First-principles data

Calculations on the (11-20) surface of TiTaAlC (space group P63mc) (4.6 Å film) with PBE yield a work function of 3.8 eV.
With PBE, we obtain for a neutral O monovacancy (VO) (site 1 of 3) in ZrTi3O8 (space group C222) (36-atom cell) (remark: doubtful: the moment doesn't fit the electron count, so bands are partly filled on this k-mesh) a calculated largest gap near E_F of 2.796 eV and a calculated energy separation between the highest filled and lowest empty states of 0.000 eV.
Calculations on a two-dimensional (2D) nanosheet of W3S4Se2 (space group Cm) (2 layers) with PBE+D3(BJ) yield a calculated smallest valence-to-conduction band gap at the same k-point of 1.465 eV.
Calculations on a P dopant on a S site (PS) in a sheet of WSSe (1 in 12) with revTPSS (remark: doubtful) yield an electron affinity of 5.6 eV.
Calculations on a neutral K monovacancy (VK) in KMgAs (space group Pmmn) (under -3% of biaxial strain in the (100) plane (on the ordered crystal's own axes), 24-atom cell) with r²SCAN (remark: doubtful: the moment doesn't fit the electron count, so bands are partly filled on this k-mesh) yield a total spin magnetic moment of the cell of 0.777 Bohr magnetons and a highest spin magnetic moment among all atomic sites of 0.050 Bohr magnetons.
With PBEsol, we obtain for GaB2As3 (space group Cmc21) a calculated density of 5.395 g/cm3, a ⟨d_NN⟩ of 2.139 Å, a lattice parameter a of 10.71 Å, a lattice constant b of 6.190 Å, a cell length c of 5.869 Å and an average distance between B and its 4 nearest neighbours of 2.092 Å.
Calculations on a sheet of gamma-GaSe (space group R3m) (1 layer) with PBE+D3(BJ) yield a cleavage energy E_cl of 0.3 J/m^2.
With r2SCAN+D3(BJ), we obtain for a two-dimensional (2D) nanosheet of BiSbSe2Te (space group R3m) (1 layer) (remark: doubtful) an electron affinity of 4.2 eV.